Computed values

We ran r2SCAN on Hf incorporated on the Ti sublattice (Hf_Ti) in rhombohedral PZT 50/50 [R3m] and found that its Q_Bader(Hf), q = 0 is 2.70 e. We ran r²SCAN+rVV10 on a top Hf atom (originally bonded to 6 F) carrying 3 H (the surface has 3 F fewer) on HfF4 in the amorphous phase (1.39 nm² slab cell) (remark: includes a rearrangement of the surface; one site of one small amorphous model) and found that its QTAIM charge of the Hf atom is 2.61 e, its Σq_Bader over the ligands is -1.51 e, its outward shift of the Hf atom is -0.49 angstrom, its minimum bond length of the Hf atom to the surface is 2.09 angstrom and its N_b(Hf–surface), remaining is 3. When a top Hf atom (originally bonded to 6 F) carrying 1 PMe3 on HfF4(100) surface (1.52 nm² slab cell) is calculated with r²SCAN+rVV10, the QTAIM charge of the Hf atom is 2.81 e, the Σq_Bader over the ligands is 0.27 e, the outward shift of the Hf atom is 0.07 angstrom, the minimum bond length of the Hf atom to the surface is 2.07 angstrom and the N_b(Hf–surface), remaining is 5. We ran r²SCAN+rVV10 on a top Hf atom (originally bonded to 5 O) carrying 2 acac (the surface has 2 H on its O atoms) on adsorbate-free amorphous HfO2 (1.19 nm² slab cell) (remark: a state may be metastable; crowded by its periodic images; one patch of a glass that a learned potential made) and found that its QTAIM charge of the Hf atom is 2.77 e, its Σq_Bader over the ligands is -1.45 e, its outward shift of the Hf atom is 0.31 angstrom, its minimum bond length of the Hf atom to the surface is 2.07 angstrom and its N_b(Hf–surface), remaining is 5.